[r2SCAN] PbNiNa2O4 (P2/m), neutral missing Na atom (site 1 of 2), 32-atom cell: avg. 1NN radial relaxation around the defect (+ outward, − inward) = 0.122 Å, maximum host-atom displacement Δr_max = 0.151 Å
[r2SCAN+SOC] PtMo2Nb (110) surface (Ama2), 10.2 Å film: work function = 4.34 eV
[WC] ZnBaP2O7 (P-1), Zn-site Hg, 1 in 4: theoretical largest gap near EF = 3.588 eV, theoretical gap between the highest occupied and lowest unoccupied levels = 3.588 eV
[r2SCAN+SOC] Ag (311) surface, 8.6 Å film: electronic density of states near the Fermi level (within about 0.2 eV) = 0.304 states/eV per atom